First-principles data

crystal & space group & case & method & remark & conduction-band effective mass [m_e] \\
\hline
Al1 Cs1 Mg1 P2 & C2/m & - & DFT-PBEsol & doubtful & 0.43 \\
Ge1 Si13 & Cm & pressure: 1 GPa & GFN1-xTB (tight binding) & doubtful & 0.40 \\
orthorhombic magnesium silicon nitride & Pna21 & under uniaxial strain of +1.6% in the [001] direction & mBJ & - & 0.39 \\
potassium hexafluorobismuthate & R-3 & - & DFT-r2SCAN & - & 1.11 \\
ordered Mo0.75W0.25Te2 & Imm2 & under uniaxial strain of -0.8% in the [100] direction & rev-vdW-DF2 & doubtful & 0.47 \\
C6H18BGaO & P21/c & pressure: 0.5 GPa & rVV10 & - & 0.88 \\
Au1 La1 S2 & Pnnm & - & vdW-DF & - & 0.48 \\
C6H6O4 & P21 & - & r2SCAN+D3(BJ) & doubtful: the cell isn't fully relaxed & 2.42 \\
ordered GeSe0.75Te0.25 & Pm & - & r2SCAN+rVV10 & - & 0.28 \\
MgAl2GeO6 & R-3 & - & DFT (LDA) & - & 0.43 \\
C5 Fe1 O5 & C2/c & pressure: 1.5 GPa & rVV10 & - & 4.41 \\
ordered Sn2.5Si0.5N4 & R-3m & using the Sn5GeN8 cell parameters & DFT-r2SCAN & - & 0.12 \\
C2H6Cd & P21/c & pressure: 2 GPa & rVV10 & - & 0.70 \\
Fr3KBr4 & Cmmm & +3% uniaxial strain along [010], other dimensions held & DFT-HSE06 & - & 0.36 \\
Hg1 Mg4 Se2 Te3 & R3m & under uniaxial strain of +1.6% in the [11-20] direction & DFT-HSE06 & - & 0.15 \\
dimorphite (tetraarsenic trisulfide) & - & +0.5% (001) biaxial strain & SCAN & - & 1.09 \\
As1 Cs2 K2 Mg4 Sb3 & I4mm & - & DFT-r2SCAN & - & 0.19 \\
C1 Te14 & R-3m & - & r2SCAN+D3(BJ) & - & 0.26 \\
alpha-CF4 & C2/c & at 3 GPa & PBEsol+D3(BJ) & - & 1.26 \\
bismuth oxyiodide & - & 2D form & DFT-r2SCAN & - & 0.20 \\
Cd6 Pb2 S1 Se4 Te3 & Fmm2 & - & DFT-PBEsol & - & 0.24 \\
Pt1 S6 Sn1 Ti1 & Cm & - & r2SCAN+rVV10 & doubtful & 1.45 \\
B-tantalum pentoxide & C2/c & - & DFT-r2SCAN & - & 1.98 \\
Se6 Sn1 Zr2 & C2/m & - & BEEF-vdW & doubtful & 0.61 \\